DFT results

According to transition-state theory on RPBE with r²SCAN+rVV10's prefactor, Cr/Cu(100), single adatom at a close-packed step (remark: the same calculation in r2SCAN+rVV10 missed its lab check on barriers) has a rate per path of descending the step by a hop (25 °C) of 53 s⁻¹, a rate per path of descending the step by a hop (100 °C) of 8100 s⁻¹, a rate per path of descending the step by a hop (250 °C) of 2.5e+06 s⁻¹ and a rate per path of descending the step by a hop (400 °C) of 5.9e+07 s⁻¹.
According to transition-state theory on r²SCAN+rVV10, a single W adatom at an A step (with a square microfacet) of Re(0001) (remark: this method missed its lab check on barriers) has a rate per path of descending the step by a hop (25 °C) of 8.3e-13 s⁻¹, a rate per path of descending the step by a hop (100 °C) of 7.2e-08 s⁻¹, a rate per path of descending the step by a hop (250 °C) of 0.030 s⁻¹ and a rate per path of descending the step by a hop (400 °C) of 40 s⁻¹.
At the transition-state theory on RPBE with PBEsol's prefactor level, Fe/Ta(110), single adatom at a close-packed step (remark: the same calculation in r2SCAN+rVV10 missed its lab check on barriers) shows a rate per path of descending the step by a hop (25 °C) of 4.1e-08 s⁻¹, a rate per path of descending the step by a hop (100 °C) of 0.00043 s⁻¹, a rate per path of descending the step by a hop (250 °C) of 16 s⁻¹ and a rate per path of descending the step by a hop (400 °C) of 5600 s⁻¹.
At the transition-state theory on RPBE with PBEsol's prefactor level, a single Al adatom at an A step (with a square microfacet) of Hf(0001) (remark: the same calculation in r2SCAN+rVV10 missed its lab check on barriers; the program warned about an electronic state; the slab's magnetism may be an artefact) shows a rate per path of descending the step by a hop (25 °C) of 0.00013 s⁻¹, a rate per path of descending the step by a hop (100 °C) of 0.28 s⁻¹, a rate per path of descending the step by a hop (250 °C) of 1800 s⁻¹ and a rate per path of descending the step by a hop (400 °C) of 240000 s⁻¹.
According to transition-state theory on PBEsol, a single Ag adatom at a B step (with a triangular microfacet) of Rh(111) (remark: the same calculation in r2SCAN+rVV10 missed its lab check on barriers) has a rate per path of descending the step by a hop (25 °C) of 5600 s⁻¹, a rate per path of descending the step by a hop (100 °C) of 270000 s⁻¹, a rate per path of descending the step by a hop (250 °C) of 2.2e+07 s⁻¹ and a rate per path of descending the step by a hop (400 °C) of 2.6e+08 s⁻¹.
According to transition-state theory on RPBE with PBEsol's prefactor, one Ni adatom at the triangular-microfaceted B step of the Pd(111) surface (remark: the same calculation in r2SCAN+rVV10 missed its lab check on barriers; the slab's magnetism may be an artefact) has a rate per path of descending the step by a hop (25 °C) of 63 s⁻¹, a rate per path of descending the step by a hop (100 °C) of 8700 s⁻¹, a rate per path of descending the step by a hop (250 °C) of 2.4e+06 s⁻¹ and a rate per path of descending the step by a hop (400 °C) of 5.4e+07 s⁻¹.
According to transition-state theory on RPBE with r²SCAN+rVV10's prefactor, a single Zn adatom at a B step (with a triangular microfacet) of Ag(111) (remark: the same calculation in r2SCAN+rVV10 missed its lab check on barriers; only a scale, as the barrier is under 3 kT) has a rate per path of descending the step by a hop (25 °C) of 1.4e+11 s⁻¹, a rate per path of descending the step by a hop (100 °C) of 2.4e+11 s⁻¹, a rate per path of descending the step by a hop (250 °C) of 4.4e+11 s⁻¹ and a rate per path of descending the step by a hop (400 °C) of 6.2e+11 s⁻¹.
According to transition-state theory on RPBE, a single Rh adatom at a close-packed step of Ni(100) (remark: the same calculation in r2SCAN+rVV10 missed its lab check on barriers) has a rate per path of descending the step by a hop (25 °C) of 6.2e-09 s⁻¹, a rate per path of descending the step by a hop (100 °C) of 9e-05 s⁻¹, a rate per path of descending the step by a hop (250 °C) of 4.9 s⁻¹ and a rate per path of descending the step by a hop (400 °C) of 2100 s⁻¹.